{"compound": "PtNi₂Cu₃", "space_group": "Cm", "method": "PBEsol", "density of states within about 0.4 eV of the Fermi level [states/eV per atom]": 1.166}
{"compound": "Hf₃AlN", "space_group": "Cmcm", "system": "Se replacing N (Se_N), 1/6 substitution", "method": "HSE06", "density of states within about 0.4 eV of the Fermi level [states/eV per atom]": 0.355}
{"compound": "Mg₇In", "space_group": "C2/m", "method": "PBEsol", "density of states within about 0.4 eV of the Fermi level [states/eV per atom]": 0.419}
{"compound": "D019 WIr3", "space_group": "P63/mmc", "system": "Rh substituting for Ir, 1 in 18", "method": "r2SCAN", "density of states within about 0.4 eV of the Fermi level [states/eV per atom]": 0.548}
{"compound": "HfZr₂Ti₂N₅", "space_group": "Immm", "method": "PBEsol", "density of states within about 0.4 eV of the Fermi level [states/eV per atom]": 0.393}
{"compound": "MgZrAuAg", "space_group": "F4̄3m", "method": "PBEsol", "density of states within about 0.4 eV of the Fermi level [states/eV per atom]": 0.477}
{"compound": "Hf2IrSi2", "space_group": "C2/m", "method": "HSE06", "density of states within about 0.4 eV of the Fermi level [states/eV per atom]": 0.263}
{"compound": "Co₂ZnSi", "space_group": "Fm3̄m", "system": "Ge replacing Si (Ge_Si), 1/8 substitution", "method": "PBEsol", "density of states within about 0.4 eV of the Fermi level [states/eV per atom]": 0.609}
{"compound": "Y₃Mn₃S₈", "space_group": "R3̄m", "method": "LDA", "remark": "not the ground state", "density of states within about 0.4 eV of the Fermi level [states/eV per atom]": 0.182, "spin polarisation near the Fermi level [%]": 90.19, "largest spin moment on one atom [μB]": 4.549}
{"compound": "Sr5PtAg2", "space_group": "C2/c", "system": "Cd substituting for Ag, 12.5% Cd", "method": "r2SCAN", "density of states within about 0.4 eV of the Fermi level [states/eV per atom]": 0.589}
{"compound": "Ba2CuO3", "space_group": "Immm", "system": "Bi substituting for Cu, 20% Bi", "method": "HISS", "remark": "doubtful: the cells may differ in a second way, such as a distortion that only some of them made, so their differences needn't come from the stated change", "density of states within about 0.4 eV of the Fermi level [states/eV per atom]": 0.109}
{"compound": "B2 W₀.₅Mo₀.₅", "space_group": "Pm3̄m", "method": "r2SCAN", "density of states within about 0.4 eV of the Fermi level [states/eV per atom]": 0.515}
{"compound": "MnCo₃Pt₇Ni₅", "space_group": "Imm2", "method": "r2SCAN", "density of states within about 0.4 eV of the Fermi level [states/eV per atom]": 0.816, "spin polarisation near the Fermi level [%]": -54.48, "largest spin moment on one atom [μB]": 3.850}
{"compound": "CaYIr₄", "space_group": "F4̄3m", "method": "r2SCAN+SOC", "density of states within about 0.4 eV of the Fermi level [states/eV per atom]": 0.776}
{"compound": "In₃GaP₂Sb₂", "space_group": "R3m", "system": "neutral antisite Ga on the In sublattice (Ga_In) (next to 4 P), 32-site supercell", "method": "r2SCAN+D3(BJ)", "density of states within about 0.4 eV of the Fermi level [states/eV per atom]": 0.036}
{"compound": "Zr₂V₃Ru", "space_group": "P6₃/mmc", "method": "BEEF-vdW", "density of states within about 0.4 eV of the Fermi level [states/eV per atom]": 1.072}
{"compound": "NaRuO₃", "space_group": "C2/m", "method": "TPSS", "density of states within about 0.4 eV of the Fermi level [states/eV per atom]": 0.497}
{"compound": "La₃Rh₇Au₂", "space_group": "C2/m", "system": "neutral antisite La on the Au sublattice (La_Au), 36-site supercell", "method": "r2SCAN+SOC", "density of states within about 0.4 eV of the Fermi level [states/eV per atom]": 0.660}
{"compound": "4H-metallic silver", "space_group": "P6₃/mmc", "system": "Ga substitutional (Ga_Ag) (site 2 of 2), dopant: Ga, 25%", "method": "HISS", "density of states within about 0.4 eV of the Fermi level [states/eV per atom]": 0.213}
{"compound": "Ca₅Ag₂Cd", "space_group": "Fmmm", "system": "Mg replacing Ag (Mg_Ag), 1/8 substitution", "method": "optB88-vdW", "density of states within about 0.4 eV of the Fermi level [states/eV per atom]": 0.764}
{"compound": "ZrIrPt₂", "space_group": "P4/mmm", "system": "Na replacing Zr (Na_Zr), 1/8 substitution", "method": "PBEsol", "density of states within about 0.4 eV of the Fermi level [states/eV per atom]": 0.589}
{"compound": "L12 TiIr₃", "system": "W replacing Ir (W_Ir), dopant: W, 4.17%", "method": "r2SCAN", "density of states within about 0.4 eV of the Fermi level [states/eV per atom]": 0.675}
{"compound": "Ti₆ZnGa", "space_group": "Pm3̄", "method": "r2SCAN+SOC", "density of states within about 0.4 eV of the Fermi level [states/eV per atom]": 1.070}
{"compound": "YbCuAs₂", "space_group": "P4/nmm", "system": "Si replacing As (Si_As) (8-fold site), 1/16 substitution", "method": "r2SCAN", "density of states within about 0.4 eV of the Fermi level [states/eV per atom]": 2.116}